r2SCAN meta-GGA predicts that LaZr7Si4 (space group Imma, no. 74) (far pair) has a closest separation of the La atom pair of 5.165 Å.